Calculated properties

| compound | symmetry | case | functional | remark | ΔM_tot per vacancy [Bohr magnetons] |
|---|---|---|---|---|---|
| trigonal Gd5Rh11 | #156 | neutral vacant Rh site | r2SCAN | - | 0.55 |
| cubic LaPd3Se4 | #223 | neutral vacant Se site | r2SCAN | - | 0.00 |
| rhombohedral La2IrTe | #166 | neutral vacant La site | r²SCAN+rVV10 | - | 0.00 |
| monoclinic MgZn10Al18HfO40 | #12 | neutral vacant O site | r2SCAN | - | 0.00 |
| rhombohedral GaSnO2 | #166 | neutral vacant Ga site | r2SCAN | - | 0.00 |
| BaSb2Te4 | R-3m | neutral Sb vacancy | r²SCAN+rVV10 | - | 0.00 |
| Ni3CuAl4 | Im-3m | neutral Cu vacancy | r2SCAN | - | 0.00 |
| trigonal TbCuAuAs2 | #156 | neutral vacant Tb site | r2SCAN | 4f moments left out | 0.00 |